{"compound": "W₅Nb₃", "space_group": "Pmm2, No. 25", "method": "PET-OMAD-S (machine-learned potential)", "remark": "without LO-TO splitting", "ω_max(Γ) [cm⁻¹]": 304}
{"compound": "SrCa₂Br₆", "space_group": "P-62m, No. 189", "method": "r2SCAN meta-GGA", "remark": "without LO-TO splitting", "ω_max(Γ) [cm⁻¹]": 172}